Calculated properties

TaCaN$_{2}$ in R$\bar{3}$m by the Boltzmann equation for a metal (r2SCAN, scaled by Ziman's formula, with PBEsol's spin-orbit correction) => phonon-limited resistivity at 77 K by Ziman's formula in r2SCAN, with any correction for spin-orbit coupling 11.09 μΩ cm
CIPS (InCuP$_{2}$S$_{6}$) by r2SCAN's bands fitted to HSE06's (with spin-orbit coupling) => band gap of the bands used, in HSE06 with spin-orbit coupling 2.67 eV
Tb2Co2In in Cmmm, (111) surface by r2SCAN => surface energy 1.33 J/m²
stannite SnFeCu$_{2}$Te$_{4}$, temperature: 300 by HSE06 => share of the heat-carrying phonons' scattering that is by four-phonon collisions at 300 K by the Boltzmann equation in HSE06 17.2 %, free path beyond which half of the heat is carried at 300 K by the Boltzmann equation in HSE06 143.3 nm